Computed values

compound, space group, method, compression modulus [GPa]
Ni2 P1 Zn1, Pnma, DFT-r2SCAN, 163